crystal  method  interface energy [J/m2]
diamond(001) with a Ca5Ag3 overlayer  r2SCAN  3.59
GaN(0001) with a ReO3 overlayer  r2SCAN  -0.71
β-Ga2O3(100) with a ScGa3 overlayer  r2SCAN  -2.23
SiGe(110) with a ZrAl3 overlayer  r2SCAN  0.94
InAlP2(110) with a Sc5Sn3 overlayer  r2SCAN  -0.76
Si(111) with a Na overlayer  r2SCAN  0.18
TaC on InGaP2(110)  r2SCAN  1.04
ErAs on CdZnTe2(001)  r2SCAN  0.34
NbPd3 on ZnO(000-1)  r2SCAN  0.75
ZnO(0001) with a RhSi overlayer  r2SCAN  1.04
Nb3Ga2 on AlGaSb2(001)  r2SCAN  1.21
HfAl3 on 4H-SiC(000-1)  r2SCAN  1.77
Pt3Sn on GaP(001)  r2SCAN  0.37
AlGaN2(0001) with a NiSi2 overlayer  r2SCAN  1.30
BP(110) with a Sr overlayer  r2SCAN  -0.10
HfNi2Ga on Si(111)  r2SCAN  -0.11
Si(110) with a CoSi2 overlayer, with interfacial Pd  r2SCAN  0.69
GaN(0001) with a NbO overlayer  r2SCAN  -1.18
Ca3Au on Si(001)  r2SCAN  -0.39
c-BN(001) with a TaPd3 overlayer  r2SCAN  4.06
MoNi4 on GaN(0001)  r2SCAN  2.08
AlGaN2(000-1) with a TiAl2 overlayer  r2SCAN  0.01
4H-SiC(000-1) with a PdH overlayer  r2SCAN  0.27
BP(001) with a ScNiSi overlayer  r2SCAN  1.01